First-principles data

Formula	Space group	Case	Theory	Remark	Surface energy σ [J/m2]
(110) tetragonal ordered In0.5Al0.5Sb surface	#122	6.7 Å film	revPBE+D3(BJ)	doubtful: it includes the strain energy of another functional's geometry	0.78